| compound | symmetry | functional | result |
|---|---|---|---|
| Re6CN | P-6m2, no. 187 | DFT-r2SCAN | bulk modulus 408 GPa |
| NbSbO5 | C2/m | DFT-HSE06 | calculated least direct gap 4.30 eV; calculated band gap with spin-orbit coupling 4.13 eV; density 5.14 g/cm³; energy above competing phases 10 meV/atom |